Crystal & Space group & Case & Functional & Remark & Result \\
\hline
ZrNb5N6 (zirconium niobium nitride) & R32 & neutral N monovacancy (V_N), supercell of 48 atoms & HSE06 & - & density of states within about 0.4 eV of the Fermi level 0.238 states/eV per atom \\
CaMnF6 (calcium manganese fluoride) & C2/m & (100) slab, 11.7 Å thick layer & vdW-DF-cx & doubtful: it includes the strain energy of another functional's geometry & surface energy 0.43 J/m² \\
CaIn2Te4 (calcium indium telluride) & Cccm & Bi-for-Te substitution (Bi_Te) (site 2 of 2), 1-in-16 replacement & HSE06 & - & computed widest gap near the Fermi level 0.782 eV; computed gap between filled and empty levels 0.782 eV; net spin moment of the cell 1 μB; largest spin moment on one atom 0.358 μB \\
BaIrGe (barium iridium germanide) & P213 & (001) slab, 10.1 Å thick layer & PBEsol & - & work function 2.81 eV \\